formula & symmetry & system & functional & remark & γ$_{surf}$ [J/m²] \\
\hline
calcium orthoplumbate & #55 & (010) face, 14.6 Å thin film & SevenNet-0 (machine-learned potential) & - & 0.97 \\
BiLiI$_4$ & #74 & (110) face, 9.4 Å thin film & PBE & - & 0.09 \\
Ge$_3$C & #160 & (11$\bar{2}$0) face, 7.3 Å thin film & PBEsol & doubtful: it includes the strain energy of another functional's geometry & 0.75 \\
Sn$_2$CuCoNb$_2$ & #156 & (11$\bar{2}$0) face, 4.3 Å thin film & r2SCAN & doubtful: it includes the strain energy of another functional's geometry & 1.31 \\
(11-20)-oriented trigonal In2GaAlN4 surface & P3m1 & t_film = 6.7 Å & PBE & - & 1.25 \\
Ta$_3$CN$_2$ & #38 & (010) face, 18.3 Å thin film & PBEsol & - & 3.48 \\
Zr$_2$CSi & #26 & (010) face, 10.1 Å thin film & r2SCAN & - & 2.10 \\
L11 CuNi & #166 & (10$\bar{1}$0) face, 5.7 Å thin film & RPBE & doubtful: it includes the strain energy of another functional's geometry & 1.62 \\